{"formula": "TiSnTaSe6", "sg": "P3m1", "case": "+2% biaxial (10-10) strain at constant perpendicular cell length", "xc": "rev-vdW-DF2", "calculated band gap [eV]": 0.00}
{"formula": "La6LuScO2", "sg": "Fm-3m", "case": "+1% biaxial (001) strain at constant perpendicular cell length", "xc": "HISS+SOC", "calculated band gap [eV]": 0.00}
{"formula": "In2Se5S", "sg": "P1", "case": "-1% uniaxial deformation along [001]", "xc": "DFT (LDA)", "calculated band gap [eV]": 0.33}
{"formula": "scheelite-type HfSiO4", "sg": "I41/a", "case": "-1.2% biaxial strain in the (110) plane", "xc": "DFT (LDA)", "calculated band gap [eV]": 4.83, "experimental value": "unstrained HfSiO4 (amorphous): band gap = 6.0 eV"}
{"formula": "SnSeTe", "sg": "P63mc", "xc": "DFT-r2SCAN", "calculated band gap [eV]": 0.00}
{"formula": "ScNiAs", "sg": "F-43m", "case": "at the lattice parameters of ScPdAs", "xc": "EV93", "calculated band gap [eV]": 0.49}
{"formula": "AlGa3Sb4", "sg": "P-43m", "xc": "DFT-r2SCAN", "calculated band gap [eV]": 0.69}
{"formula": "Nb2WTiC4", "sg": "P3m1", "xc": "DFT-HSE06", "calculated band gap [eV]": 0.00}